DFT results

compound	symmetry	case	method	density of electronic states g(E) within roughly 0.2 eV on either side of the Fermi level [states/eV per atom]
TiSi(100)	Cmmm, No. 65	t_film = 7.2 Å	PBE	0.700
B20 PtAl	P213	(110) surface, 10.4 Å film	PBE	0.366